LDA predicts that the (100) surface of ScFe4As2 (P42/mnm) (10.4 Å film) has a density of states within about 0.2 eV of the Fermi level of 0.927 states/eV per atom, a spin polarisation near the Fermi level of 2.02 % and a largest spin moment on one atom of 2.672 μB.
PBEsol gives N substituting for C (next to 3 Mo and 1 Ta) in TaMoSiC3 (P3m1) (1 in 12) (remark: doubtful: the average over energy may be far from the value at the Fermi level itself, and can even change the other way) a density of states within about 0.4 eV of the Fermi level of 0.422 states/eV per atom.
WC predicts that the (100) surface of PtSSi (Pca21, No. 29) (d_slab = 8.6 Å) has an ionization energy of 4.96 eV.
r²SCAN predicts that Y substituting for Sc (12-fold site) in Sc6Sn2Si (P31m) (1 in 18) has a density of states within about 0.4 eV of the Fermi level of 1.167 states/eV per atom.
r2SCAN+SOC predicts that the (110) surface of IrPt8 (I4/mmm, No. 139) (d_slab = 11.7 Å) (remark: doubtful: it includes the strain energy of another functional's geometry) has a surface energy of 1.99 J/m2.
r²SCAN predicts that a neutral Os interstitial in BaOsFeO6 (P312) (27-atom cell) (remark: doubtful) has a density of states within about 0.4 eV of the Fermi level of 0.226 states/eV per atom, a spin polarisation near the Fermi level of 12.48 %, a net spin moment of the cell of 12 μB and a largest spin moment on one atom of 3.750 μB.
PBEsol gives FeK2O6Ru (R3m, No. 160) a volume of 13.4 Å³/atom.
SevenNet-l3i5 (machine-learned potential) predicts that Pt2SrZn4 (P42/mnm, No. 136) has an elastic constant C11 of 77.81 GPa, an elastic constant C12 of 83.67 GPa, an elastic constant C13 of 75.86 GPa, an elastic constant C33 of 122.5 GPa and an elastic constant C44 of 23.28 GPa.